Computed values

Within LC-ωPBE, a Ga dangling bond with two As and one O back-bond near the Al2O3/cation-terminated In0.5Ga0.5As(001) interface (0.5 Å into the In0.5Ga0.5As from interface 2, the lower cation-terminated (001) face of In0.5Ga0.5As against Al2O3, total charge 0, reaction: among the atoms of Ga• + HF, a step that breaks In-As, In-F, Al-O and O-H and forms Ga-F, In-H and Al-F) (remark: one path at one site in one model; the products have a lower arrangement; not checked against measurements) is found to have an energy of the final state relative to the neutral dangling bond alone and HF in the gas of -0.28 eV.